DFT results

compound	space group	theory	Pd 4d orbital occupancy per atom	centroid of the occupied Pd 4d PDOS (EF = 0) [eV]	Au 5d orbital occupancy per atom	centroid of the occupied Au 5d PDOS (EF = 0) [eV]
CaPd2Au10	Fmmm	DFT (r2SCAN)	9.4	-2.46	9.8	-4.11